DFT results

| Compound | Space group | Method | Result | measured |
|---|---|---|---|---|
| Zn2SeTe | P3m1 | GW (G0W0 from r²SCAN) | computed smallest direct gap 1.762 eV | ZnSe0.5Te0.5 (alloy, F-43m): band gap = 2.3 eV |
| MgYZn₂Ga | I4̄m2, tetragonal | DFT-LDA | density of states within about 0.2 eV of the Fermi level 0.449 states/eV per atom | - |